Crystal	Space group	Theory	Result
YMo2Al4	I4/mmm	r2SCAN meta-GGA	electrons per atom (filled shells, Y 4d) 2.3; band centre from the Fermi level (filled shells, Y 4d) -2.47 eV; electrons per atom (filled shells, Mo 4d) 5.4; band centre from the Fermi level (filled shells, Mo 4d) -2.22 eV; electrons per atom (filled shells, Al 3p) 2.2; band centre from the Fermi level (filled shells, Al 3p) -3.20 eV
CuGaAl	F-43m	r2SCAN meta-GGA	permittivity at 633 nm (ε1) -0.11; permittivity at 633 nm (ε2) 9.0
Rb₂CmBr₆	P3̄m1	r2SCAN+rVV10	energy of formation -1.74 eV per atom
Rb₂TaOF₅	I4mm	r2SCAN meta-GGA	electron mass (in the ab plane) 13 m_e
Ti₃Zn₃O	Fd3̄m	r2SCAN meta-GGA	field gradient Vzz (Ti) -0.95 ×10²¹ V/m²; field gradient's asymmetry (Ti) 0.58; quadrupole coupling size (Ti) 5.69 MHz; highest NQR line (Ti) 1.18 MHz; field gradient Vzz (O) 0.05 ×10²¹ V/m²; field gradient's asymmetry (O) 0.00
C₁₆H₁₈N₄O₂	P1̄	r2SCAN+rVV10 shifted to the HSE06 gap	refractive index at long wavelengths 1.75; electronic permittivity 3.07; refractive index at 589 nm 1.79; birefringence at long wavelengths 0.318; birefringence at 589 nm 0.353; Abbe number 29
Sm3SbO7	Cmcm	r2SCAN shifted to the HSE06 gap	refractive index at long wavelengths 1.95; electronic permittivity 3.81; refractive index at 589 nm 1.98; birefringence at long wavelengths 0.007; birefringence at 589 nm 0.007; Abbe number 42
BaGeTe3	C2/m	HSE06 hybrid DFT	calculated least direct gap 1.01 eV; calculated band gap with spin-orbit coupling 0.83 eV; calculated least direct gap with spin-orbit coupling 0.84 eV
PdPt₃	Cmmm	r2SCAN meta-GGA	sizes of spin moments (with spin-orbit coupling, Pd) 0.00 μB; sizes of spin moments (with spin-orbit coupling, Pt) 0.00 μB; net spin moment (with spin-orbit coupling) 0.00 μB per formula unit
CuBe₂GaTe₄	I4̄2m	r2SCAN+rVV10	band centre from the valence band top (filled shells, Te 5s) -11.74 eV; electrons per atom (filled shells, Te 5p) 4.3; band centre from the valence band top (filled shells, Te 5p) -3.30 eV
SrSF	C2/m	HSE06 hybrid DFT	calculated band gap 3.93 eV
HfPdCuIn	F4̄3m	r2SCAN meta-GGA	bulk modulus 148 GPa